In5Ga2Sb5As2 (R3m, no. 160), at 3 GPa by r2SCAN -> unit-cell edge length a 4.381 Å, lattice parameter c 75.51 Å, calculated density 5.843 g/cc, average nearest-neighbor distance 2.650 Å, average Sb-site bond length (4 nearest neighbors) 2.719 Å
Nb5Co (P4/mmm, no. 123) by PBEsol+DMFT -> largest long-lived d-shell local moment in the paramagnetic state 0.386 Bohr magnetons, instantaneous d-shell moment (maximum over sites) 1.755 Bohr magnetons, ratio of the quasiparticle effective mass to the band mass 1.234
Ca2AsPS6 (R3, no. 146) by DD-PBE0 -> computed electronic band gap 3.51 eV
cristobalite-type BPO4 (I-4), at 8 GPa by PBEsol -> elastic stiffness constant C33 204.9 GPa, elastic stiffness constant C44 84.34 GPa, ν (Hill average) 0.194, polycrystalline longitudinal sound velocity 7.492 km/s, shear sound speed (polycrystalline) 4.618 km/s, ΘD (elastic) 717.8 K
La3YPSbBi2 (Pm, no. 6) by r2SCAN+D3(BJ) -> formation energy per atom -1.43 eV per atom
Ti2MoGa2 (C2/m, no. 12) by HSE06 (remark: doubtful: it relaxed to a cell whose proportions differ from the given one's by over 8%) -> minimum optical phonon frequency ω_min at the Γ point (imaginary modes negative) 123.4 cm⁻¹
ScTi2Al4 (I4/mmm, no. 139) by r2SCAN+rVV10 -> D(E) averaged from about 0.2 eV below to about 0.2 eV above EF 0.838 states/eV per atom
ordered chalcopyrite ZnSnP2, +1.6% uniaxial strain along [001] by HSE06 -> average lateral strain -0.513 %